First-principles data

We ran rVV10 on ordered NbSe1.5Te0.5 [P-6m2] and found that its electronic density of states near the Fermi level (within about 0.4 eV) is 0.825 states/eV per atom.
We ran AM05 on TaNb2C2 [P4/mbm] and found that its electronic density of states near the Fermi level (within about 0.4 eV) is 0.429 states/eV per atom and its ΔH_mix relative to Nb3C2 (P4/mbm) and Ta3C2 (P4/mbm) is -6.507 meV per atom.
We ran OFR2 on Pt5Ga [P2/m] and found that its electronic density of states near the Fermi level (within about 0.4 eV) is 0.797 states/eV per atom.
When ordered ZrIn0.5Al0.5 [P4/mmm] is calculated with vdW-DF-cx, the electronic density of states near the Fermi level (within about 0.4 eV) is 0.664 states/eV per atom.
When TaW2B6 [R-3m] is calculated with HSE, the electronic density of states near the Fermi level (within about 0.4 eV) is 0.260 states/eV per atom and the maximum zone-centre vibrational frequency of the computational cell is 913.7 cm⁻¹.
We ran LDA on ordered GeS0.5Te1.5 [Cm] and found that its electronic density of states near the Fermi level (within about 0.4 eV) is 0.474 states/eV per atom.
When Pt4Ni [C2/m] is calculated with GGA-PBEsol, the electronic density of states near the Fermi level (within about 0.4 eV) is 1.447 states/eV per atom, the DOS spin polarization near EF is -19.55 % and the largest single-site spin moment (m_max) is 0.780 Bohr magnetons.
We ran BEEF-vdW on Y6Pd2LiAg3 [I4mm] and found that its electronic density of states near the Fermi level (within about 0.4 eV) is 0.840 states/eV per atom and its ΔH_mix relative to Y3PdAg2 (P4/mmm) and Y3PdLi2 (P4/mmm) is -7.738 meV per atom.